Simulation summary

a free-standing (001) film of 4 cation layers cut from monoclinic (P21/c) HfO2, bare | r2SCAN+rVV10 (remark: the same calculation in HSE06 missed its lab check; the k-mesh can miss a band edge) | E_vac − E_VBM(bulk) averaged over both surfaces: 7.80 eV